{"formula": "AuSn", "sg": "Cmcm", "case": "Al_{Sn}, doped at 1 in 16, biaxially strained by -1.5% in the (112̄0) plane", "xc": "PBEsol", "density of states within about 0.4 eV of the Fermi energy [states/eV per atom]": 0.361}
{"formula": "NiAl", "sg": "R3̄m", "case": "Mn_{Ni}, 1/16 substitution", "xc": "r2SCAN", "density of states within about 0.4 eV of the Fermi energy [states/eV per atom]": 0.461, "near-EF spin polarization [%]": -3.99, "M_tot per cell [μ_B]": 3.62, "largest local magnetic moment (spin contribution) [μ_B]": 3.345}
{"formula": "CoNi₃Si₈", "sg": "Pmmm", "case": "Zn_{Ni} (site 2 of 2), 1/6 substitution", "xc": "PBEsol", "density of states within about 0.4 eV of the Fermi energy [states/eV per atom]": 0.293}
{"formula": "AgTe₂Se", "sg": "I4/mmm", "xc": "WC", "density of states within about 0.4 eV of the Fermi energy [states/eV per atom]": 0.430}
{"formula": "MoSi2", "sg": "Fmmm", "case": "under +0.75% of biaxial strain in the (110) plane", "xc": "SCAN", "density of states within about 0.4 eV of the Fermi energy [states/eV per atom]": 0.097}
{"formula": "CSi₇", "sg": "R3", "case": "Al_{Si} (site 2 of 3), 1/28 substitution", "xc": "RPBE", "density of states within about 0.4 eV of the Fermi energy [states/eV per atom]": 0.157}
{"formula": "CsTaTe₃", "sg": "P6₃/mmc", "case": "Ba_{Cs}, 1/6 substitution", "xc": "PBEsol", "remark": "doubtful: the cells may differ in a second way, such as a distortion that only some of them made, so their differences needn't come from the stated change", "density of states within about 0.4 eV of the Fermi energy [states/eV per atom]": 0.397}
{"formula": "Td-WTe₂", "xc": "r²SCAN+rVV10", "density of states within about 0.4 eV of the Fermi energy [states/eV per atom]": 0.227}
{"formula": "TaWN₂", "sg": "Pmm2", "case": "Hf_{W}, doped with 25% Hf, biaxially strained by +1% in the (010) plane ({11-20} in parent hexagonal indices)", "xc": "r2SCAN", "density of states within about 0.4 eV of the Fermi energy [states/eV per atom]": 0.251}
{"formula": "NbMoSe4", "sg": "P-6m2", "xc": "rev-vdW-DF2", "density of states within about 0.4 eV of the Fermi energy [states/eV per atom]": 0.425}
{"formula": "Li2LuIn", "sg": "Fm-3m", "xc": "PBE", "density of states within about 0.4 eV of the Fermi energy [states/eV per atom]": 0.246}
{"formula": "W₂MoCrN₄", "sg": "Cm", "case": "C_{N} (next to 3 Cr and 3 W), 1/12 substitution", "xc": "PBEsol", "density of states within about 0.4 eV of the Fermi energy [states/eV per atom]": 0.571, "near-EF spin polarization [%]": 7.82, "largest local magnetic moment (spin contribution) [μ_B]": 0.659}
{"formula": "PtSe2", "case": "Bi substituting for Pt in a sheet, 8.33% Bi", "xc": "PBE", "density of states within about 0.4 eV of the Fermi energy [states/eV per atom]": 0.094}
{"formula": "Ti3Mo3C2P4", "sg": "P-3m1", "case": "neutral P-on-C antisite, 48-atom cell", "xc": "PBEsol", "density of states within about 0.4 eV of the Fermi energy [states/eV per atom]": 0.426}
{"formula": "ordered Zr₀.₂₅Ti₀.₇₅N", "sg": "Pm3̄m", "case": "Pb_{Zr}, 1/4 substitution", "xc": "PBEsol", "density of states within about 0.4 eV of the Fermi energy [states/eV per atom]": 0.399}
{"formula": "hexagonal ReB₂", "case": "P_{B}, with 6.25% phosphorus", "xc": "r2SCAN", "density of states within about 0.4 eV of the Fermi energy [states/eV per atom]": 0.154}
{"formula": "TiWAl6", "sg": "P4/mmm", "case": "neutral Ti-on-W antisite, 32-atom cell", "xc": "SCAN", "density of states within about 0.4 eV of the Fermi energy [states/eV per atom]": 0.294}
{"formula": "rocksalt YSe", "sg": "Fm3̄m", "case": "neutral Seᵢ, 32-atom supercell", "xc": "r2SCAN", "density of states within about 0.4 eV of the Fermi energy [states/eV per atom]": 0.457}
{"formula": "ordered Ba₀.₅Sr₁.₅CuO₃", "sg": "C2", "case": "Li_{Cu} (site 1 of 2), with 16.7% lithium", "xc": "PBEsol", "density of states within about 0.4 eV of the Fermi energy [states/eV per atom]": 0.143}
{"formula": "W₂MoC₃", "sg": "P6̄m2", "case": "B_{C} (next to 6 W), 1/12 substitution", "xc": "r2SCAN", "density of states within about 0.4 eV of the Fermi energy [states/eV per atom]": 0.217}
{"formula": "Ta₃CN₂", "sg": "P6̄m2", "case": "vanadium on the Ta site (next to 6 N), 1/12 substitution", "xc": "PBE", "density of states within about 0.4 eV of the Fermi energy [states/eV per atom]": 0.414}
{"formula": "SbOBr₃", "sg": "C2/m", "case": "neutral V_{Br} (site 3 of 3), 30-atom supercell", "xc": "LDA", "remark": "doubtful: the average over energy may be far from the value at the Fermi level itself, and can even change the other way", "density of states within about 0.4 eV of the Fermi energy [states/eV per atom]": 0.370}
{"formula": "NbW3S8", "sg": "Cm", "xc": "PBE+D3(BJ)", "remark": "doubtful", "density of states within about 0.4 eV of the Fermi energy [states/eV per atom]": 0.236}
{"formula": "Zr₂Ti₂CN₃", "sg": "R3m", "case": "neutral Zr_{Ti} (next to 3 C and 3 N), 32-atom supercell", "xc": "LDA", "density of states within about 0.4 eV of the Fermi energy [states/eV per atom]": 0.336}
{"formula": "CaMn2Si4O12", "sg": "C2", "xc": "r2SCAN", "density of states within about 0.4 eV of the Fermi energy [states/eV per atom]": 0.017, "largest local magnetic moment (spin contribution) [μ_B]": 3.289, "near-EF spin polarization [%]": 100}
{"formula": "Fe3C", "sg": "Pnma", "xc": "r2SCAN", "density of states within about 0.4 eV of the Fermi energy [states/eV per atom]": 0.553, "near-EF spin polarization [%]": -37.50, "largest local magnetic moment (spin contribution) [μ_B]": 2.220}
{"formula": "GaAlCO", "sg": "P3m1", "xc": "PBEsol", "density of states within about 0.4 eV of the Fermi energy [states/eV per atom]": 0.069}
{"formula": "ordered Hf₀.₅Zr₀.₅MoW", "sg": "Imm2", "xc": "PBE", "density of states within about 0.4 eV of the Fermi energy [states/eV per atom]": 0.539, "mixing energy relative to HfZrW₄ and HfZrMo₄ in the F4̄3m structure [meV atom⁻¹]": 2.845}
{"formula": "PtPdSi", "sg": "F-43m", "case": "neutral Pt vacancy, 24-atom cell", "xc": "PW91", "density of states within about 0.4 eV of the Fermi energy [states/eV per atom]": 0.421}
{"formula": "MnP-type PtGe", "sg": "Pnma", "case": "(010) surface, 3.7 Å film", "xc": "PBE", "density of states within about 0.4 eV of the Fermi energy [states/eV per atom]": 0.350}
{"formula": "ordered W₀.₃₇₅Mo₀.₆₂₅", "sg": "Pmmm", "case": "neutral V_{Mo} (site 1 of 4), 32-atom supercell", "xc": "PBE", "density of states within about 0.4 eV of the Fermi energy [states/eV per atom]": 0.606}
{"formula": "Fe₃CoNi₂", "sg": "P4/mmm", "case": "Ru_{Fe} (next to 4 Fe and 8 Ni), 16.7% Ru-doped, under +1% (001) epitaxial strain", "xc": "PBEsol", "density of states within about 0.4 eV of the Fermi energy [states/eV per atom]": 1.213, "near-EF spin polarization [%]": -20.44, "M_tot per cell [μ_B]": 18.6, "largest local magnetic moment (spin contribution) [μ_B]": 2.645}